First-principles data

r²SCAN ΔSCF on r²SCAN+rVV10 geometries run on bare (111)-oriented aluminum surface, Ni atom (in C3NiO3; bonded to 3 C, and to 3 Al of the surface) of the adsorbed product of the step Ni(CO)4 → Ni(CO)3* + CO*, coverage 0.91 per nm² (remark: its lab check passed, but had no case like this; its calibration, in a metal, may not carry over; the product may have lower forms; less sure for a transition metal in a compound) finished: Ni 2p3/2 binding energy (referenced to the Fermi level, calibrated to one measured line) = 854.96 eV
r²SCAN ΔSCF on r²SCAN+rVV10 geometries run on clean NiAl(110), surface Ni atom (bonded to 6 Al and 4 Ni, and to Cl and W of the adsorbate; level with the adsorbate-free surface's top heavy atom) beside intact adsorbed WCl6, coverage 1.08 per nm² (remark: its lab check passed, but had no case like this; partly dissociated, with a bond stretched by over 18%; may be in another magnetic state; at best metastable, as a reacted form is lower) finished: Ni 2p3/2 binding energy (referenced to the Fermi level, calibrated to one measured line) = 852.74 eV, EB(Ni 2p3/2) − EB(substrate Ni 2p3/2) = -0.13 eV, initial-state component of the Ni 2p3/2 binding energy shift with respect to the substrate line = 0.00 eV, Ni 2p3/2 XPS shift due to final-state effects, measured from the substrate's own peak = -0.13 eV